First-principles data

a shorted capacitor of wurtzite Al0.67Sc0.33N (0001) between Ti-ended TiN(111) electrodes, 8 cation planes thick, ordered alloy with zigzag chains of the rarer cation, rock-salt TiN strained to fit the film, abrupt single-domain model, with Al in place of all the outermost cations at its top interface, polarized away from the top interface by TASK on r2SCAN+rVV10 geometries (remark: not checked against measurements; the electrode is strained by up to 5.6%) → change in conduction band offset at the top electrode relative to the stoichiometric interface 0.03 eV
parallel-plate capacitor of wurtzite-type Al₀.₆₇Sc₀.₃₃N(0001) with both Mo(110) plates grounded, 8 cation planes thick, ordered alloy with zigzag chains of the rarer cation, bcc Mo strained to fit the film, single domain, with Ga in place of all the outermost cations at its top interface, polarized away from the top interface by PBEsol on r2SCAN+rVV10 geometries (remark: not checked against measurements; an interface reacted) → change in conduction band offset at the top electrode relative to the stoichiometric interface -0.38 eV
short-circuited Ru(0001)/Hf₀.₅Zr₀.₅O₂(111)/Ru(0001) capacitor with a polar Pca2_1 film, 6 cation planes thick, ordered alloy, hcp Ru strained to fit the film, abrupt single-domain model, polarization counted from cubic fluorite, with In in place of all the outermost cations and 1/2 O removed for each outermost cation at its top interface, polarized toward the top interface by LDA on r2SCAN+rVV10 geometries (remark: not checked against measurements) → change in conduction band offset at the top electrode relative to the stoichiometric interface 0.84 eV
metal-ferroelectric-metal stack of (111)-oriented Pca2_1 Hf₀.₅Zr₀.₅O₂ and Ir(111) electrodes at zero bias, 6 cation planes thick, ordered alloy, fcc Ir strained to fit the film, abrupt single-domain model, polarization counted from cubic fluorite, with 1 O added for each outermost cation at its top interface, polarized away from the top interface by PBEsol on r2SCAN+rVV10 geometries (remark: not checked against measurements) → change in conduction band offset at the top electrode relative to the stoichiometric interface 0.97 eV
short-circuited Mo(110)/ZrO₂(001)/Mo(110) capacitor with a polar Pca2_1 film, 8 cation planes thick, bcc Mo strained to fit the film, abrupt single-domain model, polarization counted from cubic fluorite, with 1/2 O removed and 1/2 F added for each outermost cation at its top interface, polarized away from the top interface by LDA on r2SCAN+rVV10 geometries (remark: not checked against measurements) → change in conduction band offset at the top electrode relative to the stoichiometric interface -0.01 eV
zero-bias junction of FE Hf₀.₅Zr₀.₅O₂(001) (Pca2_1) with Ti-terminated TiN(111) on both sides, 8 cation planes across the film, ordered alloy, misfit taken up by straining the rock-salt TiN, abrupt single-domain approximation, P measured from cubic fluorite, 1/2 H inserted per terminal cation at the top interface, downward polarization by PBEsol on r2SCAN+rVV10 geometries (remark: not checked against measurements; the film became distorted at an interface; the reference film became distorted at an interface) → change in conduction band offset at the top electrode relative to the stoichiometric interface 0.08 eV
a shorted capacitor of polar (Pca21) ZrO2 (001) between W(110) electrodes, 8 cation planes thick, bcc W strained to fit the film, abrupt single-domain model, polarization counted from cubic fluorite, with 1/2 N added for each outermost cation at its top interface, polarized away from the top interface by PBEsol on r2SCAN+rVV10 geometries (remark: not checked against measurements) → change in conduction band offset at the top electrode relative to the stoichiometric interface -0.09 eV